GeSb2Se4 (R3m), neutral O interstitial (O_i), 28-atom cell, chemical potentials of the pure elements
functional: rev-vdW-DF2
defect formation enthalpy ΔHf: -0.72 eV